{"compound": "orthorhombic Ta2V3", "space_group": "Fmmm, no. 69", "method": "SevenNet-0 (machine-learned potential)", "volume per atom [Å³ per atom]": 15.4}
{"compound": "triclinic MgGa2S3Te", "space_group": "P1, no. 1", "method": "PET-OMat-S (machine-learned potential)", "formation energy [eV per atom]": -0.78}
{"compound": "PtGeTe", "space_group": "P213", "method": "evGW@r2SCAN", "calculated E_g [eV]": 0.85}
{"compound": "CaPtN", "space_group": "P4/mmm", "method": "PBEsol", "remark": "doubtful", "λ_ep": 0.133}
{"compound": "LaMn2AlGaSi", "space_group": "P4mm", "method": "r²SCAN", "remark": "doubtful: it relaxed to a cell whose proportions differ from the given one's by over 8%", "frequency of the lowest Γ-point optical mode (negative values denote imaginary frequencies) [cm⁻¹]": -83.50}
{"compound": "tetragonal Ga2GeSe", "space_group": "I-42d, no. 122", "method": "HSEsol+SOC", "volume per atom [Å³ per atom]": 23.2}
{"compound": "L12 PtAu3", "space_group": "Pm-3m", "method": "r²SCAN", "bulk resistivity at room temperature [micro-ohm cm]": 4.1}
{"compound": "trigonal Cd2Ga2S5", "space_group": "P-3m1, no. 164", "method": "rVV10", "formation energy [eV per atom]": -0.71}
{"compound": "rhombohedral MgZn2Sn2Se5", "space_group": "R3m, no. 160", "method": "optB86b-vdW", "remark": "doubtful: it includes the strain energy of another functional's geometry", "formation energy [eV per atom]": -0.59}
{"compound": "cubic TaGaF6", "space_group": "Fm-3m, no. 225", "method": "HSE06+BSE", "electron–hole binding energy of the lowest direct excitonic state [eV]": 1.996, "n_BSE(589 nm)": 1.624}
{"compound": "Cu3C", "space_group": "P6322", "method": "MACE-MPA-0 (machine-learned potential)", "remark": "without LO-TO splitting", "highest optical phonon frequency at Γ [cm⁻¹]": 537}
{"compound": "tetragonal LaScNb2O8", "space_group": "I-4, no. 82", "method": "r²SCAN", "formation energy [eV per atom]": -3.33}